Task: estimate the r²SCAN+rVV10 result for CdZn2Te3 [Cc].
Answer: bulk modulus B_0 49 GPa

Q: What does DFT-HSE06 give for Zn2Si2BiAs3 [C2]?
A: The magnetization M is 0.0 μ_B/atom.